Computed values

Compound  Symmetry  Method  Excess of the least direct gap over the band gap by DD-r2SCANH [eV]
C11H9O10  P-3  DD-r2SCANH  0.00
CuAsO4  C2/c  DD-r2SCANH with spin-orbit coupling  0.00
BaSi7N10  Pc  DD-r2SCANH with spin-orbit coupling  0.23
antiperovskite Li3OBr  Pm-3m  DD-r2SCANH with spin-orbit coupling  0.00
danburite (CaSi2B2O8)  -  DD-r2SCANH  0.00
LiAl3O(BO4)(BO3)  P21/m  DD-r2SCANH  0.00
BeMoO4 (beryllium molybdate)  P3121  DD-r2SCANH with spin-orbit coupling  0.00
NaBiO2  C2/c  DD-r2SCANH with spin-orbit coupling  0.00
InTiSBr5  P2/m  DD-r2SCANH with spin-orbit coupling  0.00
trirutile lithium hexafluorotitanate  -  DD-r2SCANH  0.00
MoS3Cl  C2  DD-r2SCANH with spin-orbit coupling  0.20